monoclinic Zn₂SSe (Cm, #8) was studied in Stillinger-Weber (force field), where its volume equals 21.5 Å³ per atom.